With HSE06 on r2SCAN geometries, we obtain for an In atom (bonded to 6 O; 3.67 Å from the defect) at an O vacancy (charge +2; the missing O was bonded to 3 In and 1 Zn; nearest metals In at 2.1 Å, Zn at 2.2 Å, In at 2.4 Å, In at 2.9 Å and Ga at 3.0 Å) in InGaZnO₄ (amorphous) (remark: such values missed their lab check, which had only other elements; a learned potential made the glass) a ¹¹⁵In quadrupolar coupling constant C_Q of 328 MHz.